DFT results

PdCd2In (P63/mmc); r2SCAN; field gradient Vzz (In): 22.5 ×10²¹ V/m²; field gradient's asymmetry (In): 0.00; quadrupole coupling size (In): 420 MHz; highest NQR line (In): 70.0 MHz
LiCe2Br8 (C2/m); r2SCAN+rVV10; field gradient Vzz (Li): 0.06 ×10²¹ V/m²; field gradient's asymmetry (Li): 0.53; quadrupole coupling size (Li): 0.055 MHz; highest NQR line (Li): 0.029 MHz
Cs3Na2Cl5 (Immm); r2SCAN+rVV10; field gradient Vzz (Na): -0.53 ×10²¹ V/m²; field gradient's asymmetry (Na): 0.60; quadrupole coupling size (Na): 1.34 MHz; highest NQR line (Na): 0.708 MHz
Li8CdTl3 (Cm); r2SCAN; field gradient Vzz (Cd): 4.04 ×10²¹ V/m²; field gradient's asymmetry (Cd): 0.25
AgNiSnS4 (Imma); r2SCAN; field gradient Vzz (Ag): 5.73 ×10²¹ V/m²; field gradient's asymmetry (Ag): 0.89; field gradient Vzz (Ni): 0.94 ×10²¹ V/m²; field gradient's asymmetry (Ni): 0.12; quadrupole coupling size (Ni): 3.67 MHz; highest NQR line (Ni): 1.84 MHz
Y3Mg3PdZn2 (P-62m); r2SCAN; field gradient Vzz (Pd): 1.14 ×10²¹ V/m²; field gradient's asymmetry (Pd): 0.00; quadrupole coupling size (Pd): 18.2 MHz; highest NQR line (Pd): 5.45 MHz; field gradient Vzz (Zn): 0.83 ×10²¹ V/m²; field gradient's asymmetry (Zn): 0.00
CsCuNpS3 (Cmcm); r2SCAN+rVV10; field gradient Vzz (Cs): 7.02 ×10²¹ V/m²; field gradient's asymmetry (Cs): 0.74; quadrupole coupling size (Cs): 0.583 MHz; highest NQR line (Cs): 0.117 MHz; field gradient Vzz (Cu): 0.80 ×10²¹ V/m²; field gradient's asymmetry (Cu): 0.12
InPS4 (C2/m); r2SCAN+rVV10; field gradient Vzz (In): -10.3 ×10²¹ V/m²; field gradient's asymmetry (In): 0.33; quadrupole coupling size (In): 193 MHz; highest NQR line (In): 31.9 MHz; field gradient Vzz (P): 1.98 ×10²¹ V/m²; field gradient's asymmetry (P): 0.85